Simulation summary

defect chalcopyrite ZnGa2S4, Cl-on-S substitution, 1 in 20; r2SCAN meta-GGA; substitution energy 1.31 eV